Calculated properties

PBEsol+D3(BJ) predicts that Hg4Te3S (P-43m) has a ΔEf of -0.09 eV/atom.